Simulation summary

r2SCAN+rVV10 run on Cs3PCl7 [P4/mbm] finished: volume = 30.9 Å³/atom
DFT-r2SCAN run on Hf5Sb [C2/m], 121Sb Mössbauer spectrum finished: isomer shift against InSb (Sb) = 2.42 mm/s, quadrupole coupling (Sb) = 2.23 mm/s, field gradient Vzz (Sb) = -5.08 ×10²¹ V/m², field gradient's asymmetry (Sb) = 0.05
DFT-r2SCAN run on tetragonal TiNbPdAl [P4mm] finished: unscreened plasma energy of free electrons = 3.30 eV, lowest plasmon = 12.71 eV, plasmonic quality −ε1/ε2 at 633 nm = 0.11, sunlight absorbed by an opaque piece = 40 %, daylight through a 10 nm film = 22 %, mean interband ε2 from 800 to 2500 nm = 48
DFT-r2SCAN run on tetragonal BaCu2Ge2 [P4/nmm] finished: permittivity at 633 nm (ε1) = -6.1, permittivity at 633 nm (ε2) = 9.6
DFT-r2SCAN run on monoclinic Ba3AgSn [P21/m] finished: nearest neighbours (Ag–Ag) = 2.89 Å, nearest neighbours (Ba–Ag) = 3.34 Å, nearest neighbours (Ba–Sn) = 3.62 Å
DFT-r2SCAN run on hexagonal LaPdAu4 [P-6m2] finished: interband ε2 (3 eV) = 9.8, interband ε2 (5 eV) = 5.7
r2SCAN+rVV10 run on orthorhombic YTeSe [Immm] finished: field gradient Vzz (Y) = -1.36 ×10²¹ V/m², field gradient's asymmetry (Y) = 0.26, field gradient Vzz (Te) = 65.7 ×10²¹ V/m², field gradient's asymmetry (Te) = 0.24, field gradient Vzz (Se) = -4.03 ×10²¹ V/m², field gradient's asymmetry (Se) = 0.70
r2SCAN+rVV10 shifted to the HSE06 gap run on orthorhombic Gd2TeSe2 [Immm] finished: refractive index at 589 nm (along a) = 3.13, refractive index at 589 nm (along b) = 2.80, refractive index at 589 nm (along c) = 2.98